Computed values

Within ωB97X-D3(BJ), the transition state of the gas-phase oxidative addition Ru(Me-amd)2(CO) + HI → RuH(Me-amd)2I(CO) (singlet path, step 2 of 2; Me-amd: N,N'-dimethylacetamidinate) is found to have an I–H distance (bond broken in the reaction) of 2.16 Å, an I-H Mayer bond order (bond broken by the reaction) of 0.20, a ruthenium–iodine distance for the bond that the reaction forms of 2.67 Å, a Mayer bond order (MBO) of the Ru–I bond created during the reaction of 0.85, a ruthenium–hydrogen distance for the bond that the reaction forms of 1.60 Å and a Mayer bond order (MBO) of the Ru–H bond created during the reaction of 0.58. the transition state for the oxidative addition reaction Pt(CH₃)₂(CO)₂ + HI → PtH(CH₃)₂I(CO)₂ in the gas phase (on the singlet surface) was studied in ωB97X-D3(BJ), where its r(I–H) for the bond being broken equals 1.89 Å, its Mayer bond order of the breaking I–H bond equals 0.56, its interatomic distance R(Pt-I) of the incipient bond equals 2.87 Å, its Mayer bond order between the bond-forming Pt and I atoms equals 0.33, its interatomic distance R(Pt-H) of the incipient bond equals 1.70 Å and its Mayer bond order between the bond-forming Pt and H atoms equals 0.40.